gaseous Nb(NH2)4⁻ (anion of: tetraamidoniobium) was studied in ωB97M-V//ωB97X-D3(BJ) (remark: a ground state's spin is unsure; the ion is at best metastable), where its ground-state 2S + 1 value equals 3.
gaseous CH2 was studied in ωB97M-V//PBE0-D3(BJ), where its spin multiplicity of the lowest-energy spin state equals 3.